First-principles data

Task: estimate the PBEsol result for Ca2Mg4Te5S (C2/m).
Answer: mean atomic volume 26.0 A^3/atom